First-principles data

We ran r2SCAN ΔSCF on r2SCAN+rVV10 geometries on a surface Hf atom (bonded to 7 O; 2.6 Å below the adsorbate-free surface's top heavy atom) beside intact adsorbed Sn(NMe2)4 on OH-terminated amorphous HfO2 (6.7 OH nm⁻²) (at a coverage of 0.84/nm²) (remark: its lab check passed, but had no case like this; one small patch, and a learned potential made the glass; at best metastable, as a reacted form is lower; a bond of the surface opens; less sure for a transition metal in a compound) and found that its hafnium 4f7/2 core-electron binding energy shift (ΔCEBE) from the same level in the substrate is 0.57 eV, its initial-state component of the Hf 4f7/2 binding energy shift with respect to the substrate line is 0.43 eV and its Hf 4f7/2 final-state shift vs. the substrate line is 0.14 eV.